Computed values

ytterbium beryllium fluoride (YbBeF4) (No. 14)
functional: r²SCAN shifted to the HSE06 gap
onset of direct absorption at 1 per μm: 3.50 eV
calculated onset above band gap: 0.33 eV
onset of direct absorption at 10 per μm: 5.67 eV
direct absorption at 589 nm: 0.00 per μm
efficiency of an ideal solar cell 0.5 μm thick by direct absorption: 1.3 %

WO2F2 (Cmcm)
functional: r²SCAN+rVV10 shifted to the HSE06 gap
onset of direct absorption at 1 per μm: 5.53 eV
calculated onset above band gap: 1.30 eV
onset of direct absorption at 10 per μm: 5.53 eV
direct absorption at 589 nm: 0.00 per μm
efficiency of an ideal solar cell 0.5 μm thick by direct absorption: 0.0 %

C11H14BCoF4 (No. 9)
functional: r²SCAN+rVV10 shifted to the HSE06 gap
onset of direct absorption at 1 per μm: 4.15 eV
calculated onset above band gap: 0.09 eV
onset of direct absorption at 10 per μm: 4.40 eV
direct absorption at 589 nm: 0.00 per μm
efficiency of an ideal solar cell 0.5 μm thick by direct absorption: 0.0 %

Cs5AsP4S12 (No. 84)
functional: r²SCAN+rVV10 shifted to the HSE06 gap
onset of direct absorption at 1 per μm: 3.18 eV
calculated onset above band gap: 0.11 eV
onset of direct absorption at 10 per μm: 3.47 eV
direct absorption at 589 nm: 0.00 per μm
efficiency of an ideal solar cell 0.5 μm thick by direct absorption: 2.9 %

rubidium lanthanum rhenium nitride (Rb2LaReN4) (No. 82)
functional: r²SCAN shifted to the HSE06 gap
onset of direct absorption at 1 per μm: 3.00 eV
calculated onset above band gap: 0.12 eV
onset of direct absorption at 10 per μm: 3.42 eV
direct absorption at 589 nm: 0.00 per μm
efficiency of an ideal solar cell 0.5 μm thick by direct absorption: 4.4 %

actinium beryllium aluminum oxide (AcBeAlO4) (No. 82)
functional: r²SCAN shifted to the HSE06 gap
onset of direct absorption at 1 per μm: 6.33 eV
calculated onset above band gap: 0.62 eV
onset of direct absorption at 10 per μm: 7.40 eV
direct absorption at 589 nm: 0.00 per μm
efficiency of an ideal solar cell 0.5 μm thick by direct absorption: 0.0 %

CmTaO4 (C2/c)
functional: r²SCAN shifted to the HSE06 gap
onset of direct absorption at 1 per μm: 5.55 eV
calculated onset above band gap: 0.13 eV
onset of direct absorption at 10 per μm: 5.75 eV
direct absorption at 589 nm: 0.00 per μm
efficiency of an ideal solar cell 0.5 μm thick by direct absorption: 0.0 %

SnMgGeO5 (No. 15)
functional: r²SCAN shifted to the HSE06 gap
onset of direct absorption at 1 per μm: 4.35 eV
calculated onset above band gap: 0.38 eV
onset of direct absorption at 10 per μm: 5.42 eV
direct absorption at 589 nm: 0.00 per μm
efficiency of an ideal solar cell 0.5 μm thick by direct absorption: 0.0 %

Cs2GeO3 (P21/c)
functional: r²SCAN shifted to the HSE06 gap
onset of direct absorption at 1 per μm: 5.22 eV
calculated onset above band gap: 0.44 eV
onset of direct absorption at 10 per μm: 6.13 eV
direct absorption at 589 nm: 0.00 per μm
efficiency of an ideal solar cell 0.5 μm thick by direct absorption: 0.0 %

Ca2GeBr6 (P-31m)
functional: r²SCAN+rVV10 shifted to the HSE06 gap
onset of direct absorption at 1 per μm: 4.27 eV
calculated onset above band gap: 0.03 eV
onset of direct absorption at 10 per μm: 4.54 eV
direct absorption at 589 nm: 0.00 per μm
efficiency of an ideal solar cell 0.5 μm thick by direct absorption: 0.0 %

sodium calcium uranium oxide (Na3Ca2UO6) (No. 12)
functional: r²SCAN+U shifted to the HSE06 gap
onset of direct absorption at 1 per μm: 4.15 eV
calculated onset above band gap: 0.10 eV
onset of direct absorption at 10 per μm: 5.84 eV
direct absorption at 589 nm: 0.00 per μm
efficiency of an ideal solar cell 0.5 μm thick by direct absorption: 0.0 %

CoBa2B6O12 (No. 148)
functional: r²SCAN+U shifted to the HSE06 gap
onset of direct absorption at 1 per μm: 6.15 eV
calculated onset above band gap: 1.22 eV
onset of direct absorption at 10 per μm: 7.57 eV
direct absorption at 589 nm: 0.00 per μm
efficiency of an ideal solar cell 0.5 μm thick by direct absorption: 0.0 %

C9H10ClNO3 (No. 9)
functional: r²SCAN+rVV10 shifted to the HSE06 gap
onset of direct absorption at 1 per μm: 5.09 eV
calculated onset above band gap: 0.09 eV
onset of direct absorption at 10 per μm: 5.14 eV
direct absorption at 589 nm: 0.00 per μm
efficiency of an ideal solar cell 0.5 μm thick by direct absorption: 0.0 %

C6H8N2O2S2 (No. 14)
functional: r²SCAN+rVV10 shifted to the HSE06 gap
onset of direct absorption at 1 per μm: 4.02 eV
calculated onset above band gap: 0.07 eV
onset of direct absorption at 10 per μm: 4.03 eV
direct absorption at 589 nm: 0.00 per μm
efficiency of an ideal solar cell 0.5 μm thick by direct absorption: 0.0 %

potassium vanadium fluoride (K5V3F14) (No. 66)
functional: r²SCAN+U shifted to the HSE06 gap
onset of direct absorption at 1 per μm: 3.63 eV
calculated onset above band gap: 0.23 eV
onset of direct absorption at 10 per μm: 3.67 eV
direct absorption at 589 nm: 0.00 per μm
efficiency of an ideal solar cell 0.5 μm thick by direct absorption: 0.5 %

stannous chlorofluoride (SnClF) (No. 62)
functional: r²SCAN+rVV10 shifted to the HSE06 gap
onset of direct absorption at 1 per μm: 4.57 eV
calculated onset above band gap: 0.33 eV
onset of direct absorption at 10 per μm: 4.73 eV
direct absorption at 589 nm: 0.00 per μm
efficiency of an ideal solar cell 0.5 μm thick by direct absorption: 0.0 %

zinc bisulfate (Zn(HSO4)2) (No. 14)
functional: r²SCAN shifted to the HSE06 gap
onset of direct absorption at 1 per μm: 8.08 eV
calculated onset above band gap: 0.95 eV
onset of direct absorption at 10 per μm: 8.61 eV
direct absorption at 589 nm: 0.00 per μm
efficiency of an ideal solar cell 0.5 μm thick by direct absorption: 0.0 %

HfIn2I4Br2 (No. 12)
functional: r²SCAN+rVV10 shifted to the HSE06 gap
onset of direct absorption at 1 per μm: 2.94 eV
calculated onset above band gap: 0.25 eV
onset of direct absorption at 10 per μm: 3.17 eV
direct absorption at 589 nm: 0.00 per μm
efficiency of an ideal solar cell 0.5 μm thick by direct absorption: 4.8 %

Li2ScNpO6 (R3)
functional: r²SCAN shifted to the HSE06 gap
onset of direct absorption at 1 per μm: 2.96 eV
calculated onset above band gap: 0.04 eV
onset of direct absorption at 10 per μm: 3.99 eV
direct absorption at 589 nm: 0.00 per μm
efficiency of an ideal solar cell 0.5 μm thick by direct absorption: 4.3 %

cobalt(II) metavanadate (CoV2O6) (No. 15)
functional: r²SCAN+U shifted to the HSE06 gap
onset of direct absorption at 1 per μm: 3.27 eV
calculated onset above band gap: 0.09 eV
onset of direct absorption at 10 per μm: 3.54 eV
direct absorption at 589 nm: 0.00 per μm
efficiency of an ideal solar cell 0.5 μm thick by direct absorption: 2.3 %

ordered BBr2Cl (No. 6)
functional: r²SCAN+rVV10 shifted to the HSE06 gap
onset of direct absorption at 1 per μm: 5.30 eV
calculated onset above band gap: 0.46 eV
onset of direct absorption at 10 per μm: 5.53 eV
direct absorption at 589 nm: 0.00 per μm
efficiency of an ideal solar cell 0.5 μm thick by direct absorption: 0.0 %

C5H6O4 (P-1)
functional: r²SCAN+rVV10 shifted to the HSE06 gap
onset of direct absorption at 1 per μm: 5.18 eV
calculated onset above band gap: 0.06 eV
onset of direct absorption at 10 per μm: 5.19 eV
direct absorption at 589 nm: 0.00 per μm
efficiency of an ideal solar cell 0.5 μm thick by direct absorption: 0.0 %

dipotassium tetrafluorozincate (K2ZnF4) (No. 139)
functional: r²SCAN shifted to the HSE06 gap
onset of direct absorption at 1 per μm: 8.16 eV
calculated onset above band gap: 1.36 eV
onset of direct absorption at 10 per μm: 8.67 eV
direct absorption at 589 nm: 0.00 per μm
efficiency of an ideal solar cell 0.5 μm thick by direct absorption: 0.0 %

lead gallium iodide (PbGa2I6) (No. 146)
functional: r²SCAN+rVV10 shifted to the HSE06 gap
onset of direct absorption at 1 per μm: 2.97 eV
calculated onset above band gap: 0.09 eV
onset of direct absorption at 10 per μm: 3.20 eV
direct absorption at 589 nm: 0.00 per μm
efficiency of an ideal solar cell 0.5 μm thick by direct absorption: 4.9 %

cesium iron sulfide (Cs3Fe2S4) (No. 62)
functional: r²SCAN+rVV10 shifted to the HSE06 gap
onset of direct absorption at 1 per μm: 2.76 eV
calculated onset above band gap: 0.05 eV
onset of direct absorption at 10 per μm: 2.88 eV
direct absorption at 589 nm: 0.00 per μm
efficiency of an ideal solar cell 0.5 μm thick by direct absorption: 7.4 %

rubidium cadmium zinc fluoride (Rb3Cd2ZnF9) (No. 164)
functional: r²SCAN shifted to the HSE06 gap
onset of direct absorption at 1 per μm: 7.23 eV
calculated onset above band gap: 1.71 eV
onset of direct absorption at 10 per μm: 7.56 eV
direct absorption at 589 nm: 0.00 per μm
efficiency of an ideal solar cell 0.5 μm thick by direct absorption: 0.0 %

Cm6TeO12 (No. 148)
functional: r²SCAN shifted to the HSE06 gap
onset of direct absorption at 1 per μm: 3.62 eV
calculated onset above band gap: 0.53 eV
onset of direct absorption at 10 per μm: 4.97 eV
direct absorption at 589 nm: 0.00 per μm
efficiency of an ideal solar cell 0.5 μm thick by direct absorption: 1.2 %

La2Mo2O9 (P1)
functional: r²SCAN shifted to the HSE06 gap
onset of direct absorption at 1 per μm: 4.54 eV
calculated onset above band gap: 0.06 eV
onset of direct absorption at 10 per μm: 4.84 eV
direct absorption at 589 nm: 0.00 per μm
efficiency of an ideal solar cell 0.5 μm thick by direct absorption: 0.0 %

magnesium vanadium fluoride (MgVF5) (No. 15)
functional: r²SCAN+U shifted to the HSE06 gap
onset of direct absorption at 1 per μm: 5.91 eV
calculated onset above band gap: 2.19 eV
onset of direct absorption at 10 per μm: 7.13 eV
direct absorption at 589 nm: 0.00 per μm
efficiency of an ideal solar cell 0.5 μm thick by direct absorption: 0.1 %

ordered Mg0.5Cd0.5Br2 (No. 166)
functional: r²SCAN+rVV10 shifted to the HSE06 gap
onset of direct absorption at 1 per μm: 4.71 eV
calculated onset above band gap: 0.20 eV
onset of direct absorption at 10 per μm: 5.18 eV
direct absorption at 589 nm: 0.00 per μm
efficiency of an ideal solar cell 0.5 μm thick by direct absorption: 0.0 %

lanthanum aluminum sulfide (La3AlS6) (No. 36)
functional: r²SCAN+rVV10 shifted to the HSE06 gap
onset of direct absorption at 1 per μm: 3.37 eV
calculated onset above band gap: 0.31 eV
onset of direct absorption at 10 per μm: 3.96 eV
direct absorption at 589 nm: 0.00 per μm
efficiency of an ideal solar cell 0.5 μm thick by direct absorption: 2.1 %

C2H6Se2 (No. 43)
functional: r²SCAN+rVV10 shifted to the HSE06 gap
onset of direct absorption at 1 per μm: 3.06 eV
calculated onset above band gap: 0.00 eV
onset of direct absorption at 10 per μm: 3.41 eV
direct absorption at 589 nm: 0.00 per μm
efficiency of an ideal solar cell 0.5 μm thick by direct absorption: 4.0 %